Calculated properties

Rb₃AsSe₄ [No. 62] by r2SCAN+rVV10 -> V/N 34 Å³/atom
ThPtSn [No. 216] by r²SCAN -> calculated density 11.55 g/cm3, decomposition energy (negative if stable) -110 meV/atom, cohesive energy 6.14 eV atom⁻¹
LiMnRuBr6 [P312] by PBEsol+DMFT at 600 K, paramagnetic -> largest long-lived local moment along one axis in paramagnetic DMFT 4.8 Bohr magnetons, PM-phase electronic gap within DMFT 0.6 eV
LaNi₂H₇ [No. 38] by r²SCAN -> V/N 8 Å³/atom
LiBa2AuBi2 [P-6m2] by HSE -> V/N 33 Å³/atom
RuIr₂B₂ [No. 194] by r²SCAN -> magnetic moment per atom 0.0 μB per atom
SmAcAl [No. 62] by GGA-PBEsol -> Hubbard-I promotion energy of an f electron into empty conduction states 5.5 eV
NaB2CN [Pbcm] by HSE -> calculated minimum direct band gap 2.22 eV
MgH₂F₄ [No. 14], start: r²SCAN by G0W0 from r2SCAN -> minimum over k of E_c(k) − E_v(k) in r2SCAN-based G0W0 13.28 eV, G₀W₀/r²SCAN gap difference E_g(direct) − E_g(fundamental) 0.00 eV
Ba₂PdSi₂O₇ [No. 113] by r²SCAN -> calculated density 4.80 g/cm3, decomposition energy (negative if stable) 116 meV/atom, cohesive energy 5.80 eV atom⁻¹
LiCuIn₂Se₄ [No. 82] by r2SCAN+rVV10 -> enthalpy of formation -0.8 eV atom⁻¹
BaGa₂H₂ [No. 164] by r2SCAN+rVV10 -> magnetic moment per atom 0.0 μB per atom